Compound, Case, Functional, Remark, Isotropic ⁹¹Zr hyperfine coupling a [MHz]
monoclinic ZrO2, "defect pair of Si replacing Zr and N replacing O, charge +2, spin 1/2, on the O site with 3 Zr at a mean 2.09 Å, about C1 symmetry, nucleus: Zr with 6 O at 2.05 to 2.28 Å and 1 N at 2.24 Å, 2.24 Å from the atom with the most spin", DD-PBE0 on HSE06 geometries, the isotropic part is numerically unsure by about 3 MHz; the isotropic part lacks core polarization, 5.80